Computed values

Calculations on NiPd$_5$ [Cmmm] with HSE06 hybrid DFT yield an average volume per atom of 14.6 Å³/atom. With DFT (PBEsol), we obtain for CaPb$_4$Se$_5$ [I4/m] an average volume per atom of 27.9 Å³/atom. Calculations on YFeO$_3$ [R$\bar{3}$c] (with the lattice vectors of LaFeO$_3$) with r²SCAN+SOC yield a highest spin moment of any atom of 4.164 μ_B and a maximum absolute m$_{orb}$ over all atomic sites of 0.013 μ_B. Calculations on ScPtAgIn [F$\bar{4}$3m] with r2SCAN meta-GGA yield a density of states within about 0.2 eV of the Fermi energy of 0.479 states/eV per atom, an average Fermi velocity of 6.038 10⁵ m/s, a polarization-averaged intraband plasma energy of 5.147 eV and a ρ$_{0λ}$ averaged over transport directions of 12.11 10⁻¹⁶ Ω m². With r2SCAN meta-GGA, we obtain for OsRuFe$_2$P$_8$ [C2/m] an average electron effective mass of 1.33 m_0. With PET-OMat-S (machine-learned potential), we obtain for Ba$_2$Co$_3$IrAs$_4$ [C222] an average volume per atom of 20.5 Å³/atom. Calculations on Zn5Se2Te3 [I-4m2] with PET-OMAD-S (machine-learned potential) yield a Voigt–Reuss–Hill shear modulus of 25.46 GPa, a Young's modulus E in the Hill approximation of 66.03 GPa, a C$_{11}$ of 96.13 GPa, a C$_{12}$ of 24.98 GPa, a C$_{13}$ of 43.16 GPa and a C$_{33}$ of 72.50 GPa. With GFN1-xTB (tight binding), we obtain for GaAl2As3 [P3m1] (+2% biaxial strain in the (10-10) plane) an E$_{strain}$ of 6.022 meV atom⁻¹ and a ⟨σ$_∥$⟩ (tension positive) of 2.086 GPa. Calculations on MgZn5O6 [P-3m1] with HSEsol yield a calculated band-gap energy of 3.10 eV. Calculations on HfTiMoPd [P4mm] with r2SCAN meta-GGA yield a ΔH$_f$ of -0.44 eV/atom. With GAM, we obtain for Ba$_2$CuSeO$_6$ [Fm$\bar{3}$m] a calculated band-gap energy of 0.00 eV. With r2SCAN meta-GGA, we obtain for Zr$_2$CoNi [P2$_1$/m] (biaxial ε$_∥$ = -1%, (001) plane) a calculated band-gap energy of 0.00 eV. With DFT (PBEsol), we obtain for MgAs$_3$P [Pc] a ΔH$_f$ of -0.21 eV/atom. Calculations on InGa$_3$PSbAs$_2$ [Pmm2] with DFT-LDA yield an average volume per atom of 24.1 Å³/atom. With HSE06 hybrid DFT, we obtain for Co2MnNiB2 [Fmm2] (remark: without LO-TO splitting) a highest phonon wavenumber at q = 0 (without LO–TO splitting) of 556 1/cm. Calculations on Hf$_2$RuRh [Fm$\bar{3}$m] with PET-OMat-S (machine-learned potential) yield an average volume per atom of 17.2 Å³/atom. With SevenNet-l3i5 (machine-learned potential), we obtain for Rb2Li2ThO4 [C2/m] an incompressibility of 49 GPa. Calculations on V$_6$Zn$_2$C [I4/mmm] with DFT (PBEsol) (remark: doubtful) yield a phonon-limited basal-plane resistivity at 300 K of 77.81 μΩ-cm, a ρ$_c$ (phonon-limited, 300 K) of 73.26 μΩ-cm, a λ$_{ep}$ of 0.285 and a mean free path l$_e$ of conduction electrons at 300 K of 3.264 nm. Calculations on Mo$_2$W$_2$Se$_7$S [Cm] (uniaxial strain ∥ [001]: -0.5%) with PET-MAD-S 1.6+D3(BJ) (machine-learned potential) yield a lowest optical phonon frequency at Γ (imaginary shown as negative) of 18.14 1/cm. With HSE06 hybrid DFT, we obtain for ZrTa$_2$AlC$_2$ [P6$_3$/mmc] a density of states within about 0.4 eV of the Fermi energy of 0.232 states/eV per atom. With r2SCAN meta-GGA, we obtain for Al2GaN3 [R3] a low-frequency dielectric constant of 8.7. Calculations on ZnGa$_7$ [Fm$\bar{3}$m] with DFT (PBEsol) yield a lowest optical phonon frequency at Γ (imaginary shown as negative) of 26.71 1/cm. Calculations on LaNbO$_4$ [Cmc2$_1$] with r2SCAN meta-GGA yield a ΔH$_f$ of -3.39 eV/atom. Calculations on SnZrCl6 [R-3] (-0.8% uniaxial strain along [0001]) with HSE06 hybrid DFT yield an average volume per atom of 29.2 Å³/atom.